{"compound": "the gas-phase silylation MgCp2 + SiH4 → Mg(SiH3)Cp + CpH", "method": "PW6B95-D3(BJ)//ωB97X-D3(BJ)", "remark": "not checked against measurements", "enthalpy barrier at 298 K with respect to the free reactants on the singlet potential energy surface [kJ mol⁻¹]": 148.0}
{"compound": "first transition state in the aqueous cleavage of the Ge-N bond of GeF3-NH2 (a cluster model of the oxidised surface of a nitride of Ge) by OH⁻", "system": "3 further explicit waters, etchant at 1 mol/L, associative path; at this point: Ge-O forms and H transfer", "method": "ωB97M-V/SMD//B3LYP-D4", "WBI(Ge–N_leaving)": 0.97, "IAO partial charge of the central Ge [e]": 1.90, "leaving-nitrogen IAO charge [e]": -0.98}
{"compound": "bare Rh(111) surface", "system": "ordered monolayer of the thiol C2H6S (R-SH → RS* + ½ H2, R = ethyl)", "method": "optB88-vdW on rev-vdW-DF2 geometries", "remark": "not checked against measurements; a small difference, which magnifies errors", "differential reaction energy per molecule from 4.02 to 4.60 molecules/nm² (negative = favorable) [eV]": -1.8, "differential reaction energy per molecule from 4.60 to 5.36 molecules/nm² (negative = favorable) [eV]": -1.5}
{"compound": "the gas-phase protolysis Ta(OH)I4 + H2O → Ta(OH)2I3 + HI", "method": "CCSD(T)//ωB97X-D3(BJ)", "remark": "the same calculation in ωB97M-V missed its lab check on transition metals' reaction enthalpies", "ΔHr(T = 298 K) [kJ mol⁻¹]": -20.9}
{"compound": "rhombohedral LaAlO3", "space_group": "R-3c", "system": "Bi on Al's site, net spin 0 μB at charge +2 and 1 μB at charge +1", "method": "hybrid DFT (HSE06)", "remark": "one charge is never the lowest (negative U); such barriers missed their lab check, and real ones can be far lower", "classical barrier for electron capture at charge state +2 (configuration-coordinate diagram) [eV]": 0.16, "nonradiative electron capture barrier in the Marcus approximation, charge state +2 before capture [eV]": 0.21, "classical hole capture barrier at charge +1 from the configuration coordinate diagram [eV]": 0.78, "Marcus hole-capture barrier, q = +1 [eV]": 0.53}
{"compound": "CO2 on θ-TaN(0001) with a full NH layer in place of the next N layer", "system": "molecular adsorption, coverage 1.12 nm⁻²", "method": "rev-vdW-DF2", "remark": "not checked against measurements; an idealized termination", "adsorption energy E_ads (negative = exothermic) [eV]": -0.15}
{"compound": "non-crystalline Ga-Zn oxide of metal composition Ga:Zn = 1:2", "system": "O atom (bonded to 1 Ga and 2 Zn; 3.00 Å from the defect) at an O vacancy holding one H (charge +1; as H on metal; the missing O was bonded to 1 Ga and 2 Zn; nearest metals Ga at 1.7 Å, Zn at 2.0 Å, Zn at 2.1 Å, Ga at 3.0 Å and Zn at 3.4 Å)", "method": "DFT (r2SCAN)", "remark": "not checked against measurements; a learned potential made the glass; without the cell's charged background, about 0.2 eV higher per unit of positive charge; with the core hole its sign may differ", "initial-state O 1s core-level binding energy shift relative to the O average in the defect-free film [eV]": 0.35, "initial-state O 1s core-level shift (CLS) from the same atom's binding energy in the pristine structure [eV]": 0.14}
{"compound": "amorphous InGaZnO4 surface carrying 6.9 × 10¹⁴ OH/cm²", "system": "band of the O-H stretch of OH bonded to two Zn (one mode per cell) at the reacting site after the step O-H* + O-AlMe2* → (O)2AlMe* + CH4 (earlier: AlMe3 monomer binds at O-H and loses Me as CH4), supercell cross-section 1.2 nm²", "method": "rev-vdW-DF2", "remark": "not checked against measurements; one small patch, and a learned potential made the glass; the product may have lower forms", "absolute IR intensity A per cell (E-field perpendicular to the surface) [km/mol]": 24}
{"compound": "Ba/Ta co-substituted Pca2₁ HfO2 (Ba on 3.12% of cation sites, Ta on 6.25% of cation sites)", "system": "unstressed, disorder represented by a single Hf29Ta2BaO64 quasirandom cell", "method": "DFT (r2SCAN)", "remark": "not checked against measurements", "⟨ε∞⟩": 4.76}
{"compound": "protonolysis reaction MoCl3I(g) + HI(g) → MoCl2I2(g) + HCl(g)", "method": "ωB97M-V//ωB97X-D3(BJ)", "remark": "this method missed its lab check on transition metals' reaction enthalpies", "ΔHr(T = 298 K) [kJ mol⁻¹]": -3.5, "reaction free energy ΔG at 100 °C and 1 bar [kJ mol⁻¹]": -2.5, "reaction free energy ΔG at 200 °C and 1 bar [kJ mol⁻¹]": -2.0, "reaction free energy ΔG at 300 °C and 1 bar [kJ mol⁻¹]": -1.4, "reaction free energy ΔG at 400 °C and 1 bar [kJ mol⁻¹]": -0.8}
{"compound": "amorphous Ga2O3 (a-Ga2O3)", "system": "O atom (bonded to 3 Ga; 3.07 Å from the defect) at an O vacancy (charge 0; the missing O was bonded to 3 Ga; nearest metals Ga at 1.5 Å, Ga at 1.6 Å, Ga at 2.1 Å, Ga at 3.2 Å and Ga at 3.4 Å)", "method": "LAK on r2SCAN geometries", "remark": "such values missed their lab check; a learned potential made the glass", "¹⁷O QCC (C_Q) [MHz]": 5.03}
{"compound": "non-crystalline Ga-Zn oxide of metal composition Ga:Zn = 5:1", "system": "H atom (neighbours Ga at 1.57 Å (which has 4 O); nearest O at 2.45 and 2.49 Å) at an O vacancy with one H 2.9 Å away (charge 0; as H on metal; the missing O was bonded to 3 Ga; the metals nearest to the vacant site are Ga at 1.7 Å, Ga at 1.8 Å, Ga at 2.2 Å, Ga at 3.4 Å and Ga at 3.4 Å)", "method": "HSE06 on r2SCAN geometries", "remark": "a learned potential made the glass; this form is never the stable one in HSE06", "l = 0 component of the spin population in the atom's PAW augmentation sphere [electrons]": 0.003}